short-circuited Ru(0001)/Hf$_{0.5}$Zr$_{0.5}$O$_2$(111)/Ru(0001) capacitor with a polar Pca2_1 film, 6 cation planes thick, ordered alloy, hcp Ru strained to fit the film, abrupt single-domain model, polarization counted from cubic fluorite, at the interface that the polarization points toward / r2SCAN+rVV10 (remark: not checked against measurements) / number of contacts per unit area between film O and electrode Ru atoms: 6.6 per nm² / length of the shortest contact between oxygen in the film and ruthenium in the electrode: 2.04 Å / average O(film)–Ru(electrode) contact distance: 2.09 Å / number of contacts per unit area between film Zr and electrode Ru atoms: 17.7 per nm² / length of the shortest contact between zirconium in the film and ruthenium in the electrode: 2.95 Å / average Zr(film)–Ru(electrode) contact distance: 3.40 Å